First-principles data

Calculations on a Br dopant on a Te site (Br_Te) (site 2 of 2) in trigonal Mo1 Se2 Te2 W1 (P-3m1) (1-in-16 replacement) with MACE-MPA-0+D3(BJ) (machine-learned potential) yield a ΔE_sub of -0.5 eV.
Calculations on an Au dopant on a Cu site (Au_Cu) in rhombohedral Nb3Mo3CuAl intermetallic (R3) (1-in-4 replacement) with r2SCAN+SOC (remark: doubtful: it includes the strain energy of another functional's geometry) yield a ΔE_sub of -0.8 eV.
With MACE-MPA-0 (machine-learned potential), we obtain for a Pb dopant on an In site (Pb_In) (site 1 of 4) in monoclinic As1 Ga2 In2 P3 (Pm) (1-in-8 replacement) a ΔE_sub of 1.3 eV.
Calculations on a Pb dopant on a Mg site (Pb_Mg) (site 2 of 3) in orthorhombic CaMg5Pt6 intermetallic (Cmmm) (1-in-15 replacement) with DFT-r2SCAN yield a ΔE_sub of 1.5 eV.
With DFT-PBEsol, we obtain for I substituting for S (3-fold site) in AgPbAsS3 (P21/c) (1 in 12) a ΔE_sub of 0.4 eV.
Calculations on Se substituting for Sb in In7As5Sb2 (C2/m) (1 in 4) with r2SCAN-L (remark: doubtful: it includes the strain energy of another functional's geometry) yield a ΔE_sub of -1.4 eV.
With DFT-r2SCAN, we obtain for a Pd dopant on an Al site (Pd_Al) in rhombohedral perovskite lanthanum aluminium oxide (1-in-8 replacement) a ΔE_sub of 8.8 eV.
Calculations on Sr substituting for Ba (10-fold site) in BaHBr2 (P2/m) (1 in 8) with DFT-r2SCAN yield a ΔE_sub of 0.5 eV.
With DFT (LDA), we obtain for a Se dopant on a Te site (Se_Te) (site 2 of 2) in trigonal As1 Sn2 Te1 (P-3m1) (1-in-9 replacement) (remark: doubtful: it includes the strain energy of another functional's geometry) a ΔE_sub of -0.2 eV.
Calculations on a Cr dopant on a Pt site (Cr_Pt) in pyrite platinum dinitride (1-in-8 replacement) with DFT-PBEsol yield a ΔE_sub of -0.5 eV.
With DFT-r2SCAN, we obtain for Cu substituting for Pd (6-fold site) in Pd2TlSe3 (P-3m1) (1 in 12) a ΔE_sub of 1.2 eV.
Calculations on a Fe dopant on a Mo site (Fe_Mo) in wolframite-type magnesium molybdate (P2/c) (1-in-4 replacement) with DFT-HSE06 (remark: doubtful: it includes the strain energy of another functional's geometry) yield a ΔE_sub of 7.8 eV.
Calculations on a Pb dopant on a Bi site (Pb_Bi) (site 1 of 2) in monoclinic bismuth disulfide (C2/m) (1-in-12 replacement) with rVV10 (remark: doubtful) yield a ΔE_sub of 0.3 eV.
With HSE06+D3(BJ), we obtain for Si substituting for Ga (site 3 of 4) in Ga4SeS3 (P-6m2) (1 in 32) (remark: doubtful: it includes the strain energy of another functional's geometry) a ΔE_sub of 2.0 eV.
With SG4, we obtain for Bi substituting for Sb (8-fold site) in Nb2AlSb3 (P-4m2) (1 in 24) a ΔE_sub of 1.1 eV.
Calculations on a Pd dopant on a Cu site (Pd_Cu) (site 1 of 2) in kesterite CZGeS (I-4) (1-in-8 replacement) with optB86b-vdW (remark: doubtful: it includes the strain energy of another functional's geometry) yield a ΔE_sub of 1.1 eV.
With r2SCAN+D3(BJ)-ATM, we obtain for a P dopant on a N site (P_N) (next to 3 In, 1 Sc and 2 Y) in monoclinic yttrium scandium indium nitride (YScInN3) (P2/m) (1-in-12 replacement) a ΔE_sub of 2.4 eV.
Calculations on Cu substituting for Pd in Nb2Pd (P4/nmm) (1 in 8) with DFT-HSE06 (remark: doubtful: it includes the strain energy of another functional's geometry) yield a ΔE_sub of 0.9 eV.
With DFT-HSE06, we obtain for an Au dopant on a Zn site (Au_Zn) in orthorhombic Mg4NiZn intermetallic (Fmmm) (1-in-4 replacement) a ΔE_sub of -1.2 eV.
With DFT (LDA), we obtain for a Ta dopant on a Zr site (Ta_Zr) (site 1 of 2) in monoclinic zirconium molybdenum ruthenium silicide (Zr3MoRu2Si3) (Cm) (1-in-9 replacement) (remark: doubtful: it includes the strain energy of another functional's geometry) a ΔE_sub of 0.7 eV.
With r2SCAN+D3(BJ)+SOC, we obtain for a Zr dopant on a Ti site (Zr_Ti) (7-fold site) in tetragonal titanium selenide (Ti5Se4) (I4/m) (1-in-15 replacement) (remark: doubtful: it includes the strain energy of another functional's geometry) a ΔE_sub of 0.0 eV.
With DFT-PBEsol, we obtain for a Pt dopant on a Sn site (Pt_Sn) in tetragonal distrontium stannate (P42/ncm) (1-in-4 replacement) a ΔE_sub of 3.6 eV.
With DFT-r2SCAN, we obtain for V substituting for Si in La2SiO5 (P21/c) (1 in 4) a ΔE_sub of 1.8 eV.
Calculations on a Zn dopant on an Al site (Zn_Al) in tetragonal lithium aluminum ditelluride (I-42d) (1-in-10 replacement) with DFT-r2SCAN yield a ΔE_sub of 1.5 eV.